Simulation summary

At the DFT (r2SCAN) level, Y₂OSe₂ in Pnma shows a rigidity modulus of 33.8 GPa, an E-modulus of 87.9 GPa, a Poisson's coefficient ν of 0.30, a ρ of 5.31 g/cm³, a modulus of hydrostatic compression of 72.9 GPa and a universal anisotropy of 0.49. At the DFT (r2SCAN) level, silver hexafluorophosphate (AgPF₆) in R3̄ shows a rigidity modulus of 7.4 GPa, an E-modulus of 19.7 GPa, a Poisson's coefficient ν of 0.33, a ρ of 4.09 g/cm³, a modulus of hydrostatic compression of 19.8 GPa and a universal anisotropy of 8.2. According to r2SCAN+rVV10, Sr2CoRhSi2 in P-4m2 has a rigidity modulus of 31.8 GPa, an E-modulus of 76.1 GPa, a Poisson's coefficient ν of 0.20, a ρ of 4.64 g/cm³, a modulus of hydrostatic compression of 32.6 GPa and a universal anisotropy of 2.5. According to r2SCAN+rVV10, La₃BiPO in P2₁/m has a rigidity modulus of 32.8 GPa, an E-modulus of 82.1 GPa, a Poisson's coefficient ν of 0.25, a ρ of 6.28 g/cm³, a modulus of hydrostatic compression of 54.6 GPa and a universal anisotropy of 0.70. According to r2SCAN+rVV10, C₂₂H₁₄N₂ in P1̄ has a rigidity modulus of 5.5 GPa, an E-modulus of 14.5 GPa, a Poisson's coefficient ν of 0.31, a ρ of 1.28 g/cm³, a modulus of hydrostatic compression of 9.2 GPa and a universal anisotropy of 17. According to DFT (r2SCAN), MnNi2Cu in P4/mmm has a rigidity modulus of 79.7 GPa, an E-modulus of 207 GPa, a Poisson's coefficient ν of 0.30, a ρ of 8.56 g/cm³, a modulus of hydrostatic compression of 174 GPa and a universal anisotropy of 1.4. According to DFT (r2SCAN), Ta₂CrRu₅B₂ in P4/mbm has a rigidity modulus of 159 GPa, an E-modulus of 401 GPa, a Poisson's coefficient ν of 0.27, a ρ of 12.3 g/cm³, a modulus of hydrostatic compression of 285 GPa and a universal anisotropy of 0.02. At the DFT (r2SCAN) level, Y₂NiRh₃ in R3̄m shows a rigidity modulus of 57.3 GPa, an E-modulus of 153 GPa, a Poisson's coefficient ν of 0.34, a ρ of 8.92 g/cm³, a modulus of hydrostatic compression of 157 GPa and a universal anisotropy of 0.36.